| compound | space group | system | functional | remark | result |
|---|---|---|---|---|---|
| wurtzite GaN | P63mc | Mn on Ga's site next to interstitial Li, charge 0, spin 5/2, about Cs symmetry, nucleus: Ga with 4 N at 1.92 to 1.96 Å, 3.18 Å from the atom with the most spin, mean of 2 alike | DD-PBE0 on HSE06 geometries | the isotropic part lacks core polarization | isotropic ⁶⁹Ga hyperfine coupling a 7.66 MHz; axial ⁶⁹Ga hyperfine coupling b (A∥ = a + 2b) 0.54 MHz |
| a-In–Ga–Zn–O with cation ratio In:Ga:Zn = 3:2:1 | - | Ga atom (bonded to 4 O; to 5 O without the defect; 3.38 Å from the defect) at an O vacancy holding one H (charge -1; as H on metal; the missing O was bonded to 1 In, 1 Ga and 1 Zn; nearest metals Zn at 1.9 Å, Ga at 1.9 Å, In at 2.2 Å, Ga at 3.2 Å and In at 3.7 Å) | LAK on r2SCAN geometries | such values missed their lab check; a learned potential made the glass; metals trap two of the electrons, and in HSE06 such forms are almost never as stable as charge +1 | quadrupole coupling C_Q of ⁷¹Ga 22.3 MHz |
| hydroxylated wz-ZnO(0001) (5.6 μ-OH nm⁻²) | - | surface Zn atom (bonded to 3 O, and to C of the adsorbate; 1.0 Å below the adsorbate-free surface's top heavy atom) beside reacted GaEt3 (split into C4H10Ga (on O) and C2H5 (on Zn)), surface coverage 0.92 nm⁻² | r2SCAN+rVV10 | the slab has an unscreened polarization field; other products may be lower | shortest bond length Zn-O 1.98 Å; longest bond length Zn-O 2.14 Å; bond length Zn-C (to the adsorbate) 2.00 Å |
| reaction Ta(Cp)* → Ta* + (Cp)* on Si-terminated TaSi2(10-12) precovered with 15.7 Si per nm² | - | simulation cell of 1.53 nm² in the surface plane | RPBE//rev-vdW-DF2 | the layer has a lower arrangement that the search missed; the layer is metastable; DFT didn't follow the whole path; the clean surface's value is doubtful | energy of the transition state less that on the clean surface, both relative to the gas 1.12 eV |
| Ca-Zr co-doped wurtzite GaN with 16.7% Ca and 16.7% Zr on the cation sites | - | (0001) film, in-plane biaxial strain 0%, a single quasi-random Ga$_{32}$Ca$_{8}$Zr$_{8}$N$_{48}$ configuration | DFT (LDA) | the same calculation in HSE06 missed its lab check | computed band gap (counting any defect levels) 1.46 eV |
| interstitially incorporated C close to where the SiO$_{2}$ film meets the 4H-SiC(1$\bar{1}$00) substrate | - | in amorphous SiO$_{2}$, 5.1 Å from interface 2, coordinated by 1 O and 1 Si in charge state +2 and by 1 O and 2 Si in charge state -2 | HISS | one site in one model; shallow levels aren't counted; includes a wider rearrangement of the stack; the defect moves or rebonds away from this site | stable charge with the Fermi level at the VBM of 4H-SiC 2 e; stable charge with the Fermi level at the CBM of 4H-SiC 0.00 e |
| hydroxylated α-Al2O3(0001), with 15.3 bridging OH per nm² | - | reaction Co(CO)3(NO) → Co(CO)2(NO)* + CO (neutral ligand's displacement), 1.37 nm² cell | r2SCAN+rVV10 | - | zero-point correction to the activation barrier (from the adsorbed state) -0.08 eV; zero-point correction to the transition-state energy (relative to the separated reactants) -0.06 eV; zero-point correction to the adsorption energy before reaction 0.02 eV; zero-point correction to the reaction energy (from the separated reactants to the separated products) -0.08 eV |
| adsorbed CH$_{3}$CHOH on chd-precovered (1.9 nm⁻²) Ru(0001) | - | 1.59 nm² cell, chd: 1,3-cyclohexadiene | rev-vdW-DF2 | this method missed its lab check on clean surfaces | formation energy (against CH4(g), H2O(g) and H2(g)) 1.37 eV |
| amorphous oxide of In and Ga in the atomic ratio 1:5 | - | O atom (bonded to 1 In and 2 Ga; 3.89 Å from the defect) at an O vacancy with two H 3.9 and 4.1 Å away (charge 0; as two H on metals; the missing O was bonded to 3 Ga; the metals nearest to the vacant site are Ga at 2.1 Å, Ga at 2.1 Å, Ga at 2.8 Å, Ga at 2.9 Å and Ga at 2.9 Å) | LAK on r2SCAN geometries | such values missed their lab check; a learned potential made the glass; includes a lasting rearrangement of the glass | quadrupole coupling C_Q of ¹⁷O 5.83 MHz |
| the reaction TiCpCl3* + SiI3* → TiCpCl2* + SiClI3* on Si-terminated C49-TiSi2(021) (axes a < c < b) | - | - | harmonic transition-state theory on optB88-vdW//rev-vdW-DF2 | the same calculation in rev-vdW-DF2 missed its lab check on barriers; the surface itself rearranges; only an estimate, as no saddle converged; further bonds break past the saddle | log10 of the backward rate constant in s⁻¹ (300 °C, per site at unit coverages) 5.0 |
| cubic RuSi | Pm$\bar{3}$m, cubic | Os diffusion by exchange with a vacancy, on the Ru sublattice, in a pair with one Ru vacancy | DFT-r2SCAN | not checked against measurements | solute-vacancy binding energy (positive if they attract) 0.05 eV |
| wurtzite AlN | P63mc | B on Al's site next to interstitial N, charge +3, Cs symmetry, local vibrational mode: the 2nd highest of 5 | DFT-r2SCAN | the structure may be metastable in r2SCAN | isotope shift of the harmonic wavenumber (¹⁰B in place of ¹¹B at the defect's B) 38.6 cm-1 |
| β-Si$_{3}$N$_{4}$(0001) terminated with 6.0 NH$_{2}$ and 6.0 NH groups per nm² | - | reaction N-SiBr3* + NH3 → N-SiBr2(NH2)* + HBr (co-reactant's ligand exchange; following N-H* + SiBr4 → N-SiBr3* + HBr; the grafted Si is bonded to one NH of the surface), periodic cell with a 1.50 nm² cross section | HSE06-D3(BJ)//r2SCAN+rVV10 | r2SCAN+rVV10 missed its lab check on barriers | activation barrier (from the adsorbed state) 0.57 eV; transition-state energy (relative to the separated reactants) 0.17 eV; reverse barrier (from an intermediate) 0.46 eV; overall barrier (largest rise from any state to a later one, desorption included) 0.74 eV |
| amorphous oxide of In and Ga in the atomic ratio 1:1 | - | Ga atom (with a share of the trapped electrons; neighbours O at 1.90, 1.92 and 1.94 Å; nearest metal In at 2.65 Å; 1.74 Å from the defect) at an O vacancy with one H 3.2 Å away (charge -1; as H on metal; the missing O was bonded to 1 In and 2 Ga; the metals nearest to the vacant site are In at 1.7 Å, Ga at 1.7 Å, Ga at 2.2 Å, Ga at 2.6 Å and Ga at 3.5 Å) | HSE06 ΔSCF on r2SCAN geometries | not checked against measurements; a learned potential made the glass; metals trap two of the electrons, and in HSE06 such forms are almost never as stable as charge +1; includes a lasting rearrangement of the glass; without the cell's charged background, about 0.2 eV higher per unit of positive charge | core-level Ga 2p binding-energy shift (relative to its element's mean in the defect-free film) -0.55 eV |
| zircon-type HfSiO$_{4}$ | - | Co substitutional on Hf, charge -2, spin 3/2, about Cs symmetry, nucleus: O with 1 Si at 1.60 Å and 1 Hf at 2.04 Å, 2.39 Å from the atom with the most spin | DFT-HSE06 | - | principal ¹⁷O hyperfine value (smallest in size) -4.74 MHz; principal ¹⁷O hyperfine value (middle in size) -4.90 MHz; principal ¹⁷O hyperfine value (largest in size) -10.5 MHz; core-polarization part of the isotropic ¹⁷O hyperfine coupling 0.94 MHz |
| bare Cu(100) | - | F atom (bonded to 2 Cu of the surface; one of 2 alike) of reacted NF3 (split into FN (on Cu) and 2 × F (on Cu)), coverage 0.99 per nm² | r2SCAN on r2SCAN+rVV10 geometries | other products may be lower | Bader charge of F (ground state) -0.69 e; Bader charge of F (with the core hole, counting its charge) -0.04 e; adsorbate's gain of Bader electrons with the core hole (which overstates the charge transfer) 0.40 |